With HSE06 on r2SCAN geometries, we obtain for a Ga atom (with a share of the trapped electrons; neighbours O at 1.89, 1.90, 1.95 and 2.19 Å; nearest metal Zn at 2.60 Å; 3.64 Å from the defect) at an O vacancy holding one H (charge -1; as H on metal; the missing O was bonded to 2 In and 2 Zn; nearest metals Zn at 1.8 Å, In at 2.1 Å, Zn at 2.1 Å, In at 2.4 Å and Ga at 3.3 Å) in InGaZnO4 quenched into the amorphous state at 270 K ps⁻¹ (remark: such values missed their lab check; a learned potential made the glass; it may ionize in a larger cell; metals trap two of the electrons, and in HSE06 such forms are almost never as stable as charge +1) a nuclear quadrupole coupling constant C_Q of ⁷¹Ga of 18.5 MHz and an asymmetry parameter of the nuclear quadrupole interaction of 0.58.